Crystal & Space group & System & Method & Remark & Result \\
\hline
molybdenum(VI) sulfide & Imma, #74 & biaxially strained by -2% in the (001) plane & PBEsol & - & density of states within about 0.2 eV of the Fermi level 0.712 states/eV per atom; energy relative to the unstrained cell 7.500 meV/atom; mean in-plane stress, positive in tension -3.146 GPa \\
Sr4OSe3 & Pmmm & - & r2SCAN & without LO-TO splitting & top optical phonon 242 cm⁻¹ \\
barium strontium telluride (BaSrTe2) & R3m, #160 & - & TASK & - & hole mass (harmonic mean over directions) 0.490 m_e \\
cesium rubidium calcium antimonide (CsRbCa2Sb2) & P4mm, #99 & lattice parameters set to CsRbCa2Bi2 values & PBEsol & - & static permittivity 12.8 \\
Cd3SbBrCl2 & Pm, #6 & - & PBEsol+D3(BJ) & - & mean electron mass 0.15 electron masses \\
GaBP2 & P3m1, #156 & - & PBEsol & doubtful & static permittivity 11.2 \\
hafnium scandium titanium arsenide (Hf3ScTi4As4) & I4mm, #107 & - & r2SCAN & - & energy of formation -1.04 eV per atom \\
barium aluminum gallium selenide (BaAlGaSe4) & Ama2, #40 & under uniaxial strain of +1.5% in the [001] direction & PET-OMat-S+D3(BJ) (machine-learned potential) & - & energy relative to the unstrained cell 1.324 meV/atom; uniaxial stress, positive in tension 0.993 GPa \\